Calculated properties

Q: What does r2SCAN meta-GGA give for lanthanum carbide [C2/c]?
A: The plasma energy is 4.49 eV, the vF,rms is 6.86 ×10⁵ m/s, the ρλ is 17.8 ×10⁻¹⁶ Ω m², the ħω_p,min is 3.46 eV, the largest intraband plasma frequency is 5.12 eV and the ρλ product along the best axis is 14.2 ×10⁻¹⁶ Ω m².